DFT results

clean β-Ga2O3 (010) surface, ordered monolayer of the alcohol C10H5F17O (R-OH → RO* + H*, R = 1H,1H,2H,2H-perfluorodecyl, H* on a surface anion), 1.46 molecules per nm², 1 per cell
functional: r2SCAN+rVV10 on rev-vdW-DF2 geometries
remark: not checked against measurements; the uncoated surface has a lower, rebuilt form; includes a rearrangement of the surface
reaction energy per molecule (from the uncoated surface and the gas, negative if favourable): -3.49 eV